| Crystal | Symmetry | Case | Functional | Calculated band gap E$_{g}$ [eV] | measured |
|---|---|---|---|---|---|
| SrY2S4 | P2/m | - | hybrid DFT (HSE06) | 2.55 | SrY2S4 (orthorhombic, Pnma): band gap = 3.1 eV |
| ReMoB2 | I-4m2 | 1 + 1 superlattice | hybrid DFT (HSE06) | 0.00 | - |